At the GLLB-SC level, Ga2SiTe [I-42d] (+2% uniaxial strain along [001], other dimensions held) shows a theoretical lowest direct band-gap energy E_dir of 1.510 eV.

According to HSE06 hybrid DFT, LiIn2BiI6 (lithium indium bismuth iodide) [R3] has a theoretical lowest direct band-gap energy E_dir of 2.331 eV.